At the r2SCAN+rVV10 level, the ligand transfer F* + Sn(CH3)4 → CH3* + SnF(CH3)3, which hands CH3 to a top Li atom (originally bonded to 5 F) on LiF(100) surface (cell area 1.18 nm²) shows a bond length of the newly formed C–Li bond in the product state of 2.35 Å.